Simulation summary

## Sc2ZrN (space group Immm)
r2SCAN results
elongation of the equilibrium morphology: 1.06
flatness of the equilibrium crystal shape: 1.14
area fraction of the dominant facet family in the Wulff shape: 31.8 %
weighted surface energy of the Wulff shape: 1.51 J/m²
energy of formation for a particle 5 nanometres in size: -0.773 eV/atom
sphericity of the equilibrium crystal shape: 0.91

## europium iridium indium germanide (EuIr4In2Ge4) (space group I-42m)
r2SCAN results
elongation of the equilibrium morphology: 1.06
flatness of the equilibrium crystal shape: 1
area fraction of the dominant facet family in the Wulff shape: 34 %
weighted surface energy of the Wulff shape: 1.405 J/m²
energy of formation for a particle 5 nanometres in size: -0.353 eV/atom
sphericity of the equilibrium crystal shape: 0.97

## Hg4MnTe4Se (space group I-4)
r²SCAN+rVV10 results
elongation of the equilibrium morphology: 1.232
flatness of the equilibrium crystal shape: 1
area fraction of the dominant facet family in the Wulff shape: 51 %
weighted surface energy of the Wulff shape: 0.30 J/m²
energy of formation for a particle 5 nanometres in size: -0.165 eV/atom
sphericity of the equilibrium crystal shape: 0.91

## barium zinc germanide (Ba3ZnGe2) (space group P21/c)
r²SCAN+rVV10 results
elongation of the equilibrium morphology: 1.03
flatness of the equilibrium crystal shape: 1.05
area fraction of the dominant facet family in the Wulff shape: 31 %
weighted surface energy of the Wulff shape: 0.62 J/m²
energy of formation for a particle 5 nanometres in size: -0.387 eV/atom
sphericity of the equilibrium crystal shape: 0.94

## lithium strontium tantalum oxide (Li2SrTa2O7) (space group I4/mmm)
r2SCAN results
elongation of the equilibrium morphology: 1
flatness of the equilibrium crystal shape: 1.13
area fraction of the dominant facet family in the Wulff shape: 33 %
weighted surface energy of the Wulff shape: 1.07 J/m²
energy of formation for a particle 5 nanometres in size: -2.941 eV/atom
sphericity of the equilibrium crystal shape: 0.89

## D019 Ti3Al
r2SCAN results
elongation of the equilibrium morphology: 1.04
flatness of the equilibrium crystal shape: 1
area fraction of the dominant facet family in the Wulff shape: 49 %
weighted surface energy of the Wulff shape: 2.179 J/m²
energy of formation for a particle 5 nanometres in size: -0.016 eV/atom
sphericity of the equilibrium crystal shape: 0.96

## Zr2Fe (space group I4/mcm)
r2SCAN results
elongation of the equilibrium morphology: 1.05
flatness of the equilibrium crystal shape: 1
area fraction of the dominant facet family in the Wulff shape: 44.4 %
weighted surface energy of the Wulff shape: 1.77 J/m²
energy of formation for a particle 5 nanometres in size: 0.270 eV/atom
sphericity of the equilibrium crystal shape: 0.98

## calcium copper oxide (Ca2CuO3) (space group Immm)
r²SCAN+rVV10 results
elongation of the equilibrium morphology: 1.01
flatness of the equilibrium crystal shape: 1.06
area fraction of the dominant facet family in the Wulff shape: 32 %
weighted surface energy of the Wulff shape: 1.231 J/m²
energy of formation for a particle 5 nanometres in size: -2.347 eV/atom
sphericity of the equilibrium crystal shape: 0.89

## BaSrYWO6 (space group P-1)
r²SCAN+rVV10 results
elongation of the equilibrium morphology: 1.04
flatness of the equilibrium crystal shape: 1.01
area fraction of the dominant facet family in the Wulff shape: 14 %
weighted surface energy of the Wulff shape: 1.34 J/m²
energy of formation for a particle 5 nanometres in size: -3.010 eV/atom
sphericity of the equilibrium crystal shape: 0.95

## barium yttrium indium selenide (Ba2YInSe5) (space group Cmc21)
r²SCAN+rVV10 results
elongation of the equilibrium morphology: 1.04

## MgGa2SiAs4 (space group I-42m)
r²SCAN+rVV10 results
elongation of the equilibrium morphology: 1
flatness of the equilibrium crystal shape: 1.034
area fraction of the dominant facet family in the Wulff shape: 62 %
weighted surface energy of the Wulff shape: 0.85 J/m²
energy of formation for a particle 5 nanometres in size: -0.251 eV/atom
sphericity of the equilibrium crystal shape: 0.92

## silver zinc indium telluride (AgZn2InTe4) (space group I-42m)
r²SCAN+rVV10 results
elongation of the equilibrium morphology: 1
flatness of the equilibrium crystal shape: 1.009
area fraction of the dominant facet family in the Wulff shape: 58 %
weighted surface energy of the Wulff shape: 0.42 J/m²
energy of formation for a particle 5 nanometres in size: -0.315 eV/atom
sphericity of the equilibrium crystal shape: 0.92

## lanthanum zinc nickel oxide (La2ZnNiO6) (space group R-3)
r²SCAN+U results
elongation of the equilibrium morphology: 1
flatness of the equilibrium crystal shape: 1.02
area fraction of the dominant facet family in the Wulff shape: 44 %
weighted surface energy of the Wulff shape: 1.31 J/m²
energy of formation for a particle 5 nanometres in size: -2.430 eV/atom
sphericity of the equilibrium crystal shape: 0.93

## Sr6Ge2O (space group P21/c)
r²SCAN+rVV10 results
elongation of the equilibrium morphology: 1.04
flatness of the equilibrium crystal shape: 1.08
area fraction of the dominant facet family in the Wulff shape: 28 %
weighted surface energy of the Wulff shape: 0.61 J/m²
energy of formation for a particle 5 nanometres in size: -0.906 eV/atom
sphericity of the equilibrium crystal shape: 0.918

## Cs2AsCl5 (space group I4mm)
r²SCAN+rVV10 results
elongation of the equilibrium morphology: 1
flatness of the equilibrium crystal shape: 1.15

## Sr3Ca3Ru4O14 (space group P1)
r2SCAN results
elongation of the equilibrium morphology: 1.02
flatness of the equilibrium crystal shape: 1.319
area fraction of the dominant facet family in the Wulff shape: 40 %
weighted surface energy of the Wulff shape: 1.08 J/m²
energy of formation for a particle 5 nanometres in size: -2.122 eV/atom
sphericity of the equilibrium crystal shape: 0.88